First-principles data

Formula	Case	Functional	Mean Zr-C bond length [Å]	Shortest intermolecular C-H contact [Å]	Shortest intermolecular H-H contact [Å]	Shortest intermolecular C-C contact [Å]
solid Zr(C8H9)(C7H7) (C8H9 has SMILES C=CCc1ccc[cH-]1, C7H7 has SMILES C1=CC=C[CH-]C=C1)	molecular solid, space group P21/c, 4 f.u. per primitive cell, ordered approximation to the disordered crystal	rev-vdW-DF2	2.414	2.55	2.24	3.57